First-principles data

[DFT-PBEsol] Cr4Al11 (P-1) (remark: doubtful: the cell's symmetry or starting geometry may have kept it from a lower structure): magnetic moment per atom = 0.25 Bohr magnetons per atom
[TPSS] Co₃Ni (P6̄m2), at 8 gigapascals: magnetic moment per atom = 1.38 Bohr magnetons per atom
[DFT-HSE06] cubic perovskite F₃NiTl (remark: not the ground state): magnetic moment per atom = 0.40 Bohr magnetons per atom; vs measured: F3NiTl (6H, P63/mmc): saturation moment per atom = 0.084 μB (77 K)
[DFT-r2SCAN] Cs2IrF6 (Fm-3m), +1% biaxial strain in the (111) plane: magnetic moment per atom = 0.11 Bohr magnetons per atom